| formula | case | theory | remark | ⁶⁷Zn NMR quadrupolar coupling parameter C_Q [MHz] | quadrupolar asymmetry parameter η<sub>Q</sub> |
|---|---|---|---|---|---|
| amorphous InGaZnO4 of low density (4.75 g/cm³) | Zn atom (bonded to 4 O at 1.91 to 2.01 Å), defect-free, quenched sample 7 | r2SCAN meta-GGA | such values missed their lab check; a learned potential made the glass | 15.7 | 0.22 |